{"compound": "gaseous Si(NC4H8)", "system": "name: (pyrrolidino)silicon", "method": "CCSD(T)//ωB97X-D3(BJ)", "remark": "not checked against measurements; a ground state's spin is unsure", "adiabatic electron affinity [eV]": 0.19, "anion vertical detachment energy [eV]": 0.42}
{"compound": "gaseous Ni(CO)4", "system": "name: tetracarbonylnickel", "method": "CCSD(T)//ωB97X-D3(BJ)", "remark": "not checked against measurements; the ion is at best metastable", "adiabatic electron affinity [eV]": -0.13, "anion vertical detachment energy [eV]": 0.67}
{"compound": "gaseous AlHEt2", "system": "name: diethylhydridoaluminium", "method": "PBE0-D3(BJ)//ωB97X-D3(BJ)", "remark": "not checked against measurements; the ion is at best metastable", "adiabatic electron affinity [eV]": 0.20, "anion vertical detachment energy [eV]": 0.87}
{"compound": "gaseous Si(nBu)F3", "system": "name: butyltrifluorosilane", "method": "ωB97M-V//ωB97X-D3(BJ)", "remark": "the ion is at best metastable; a dipole-bound anion wouldn't show in this basis", "adiabatic electron affinity [eV]": -0.93}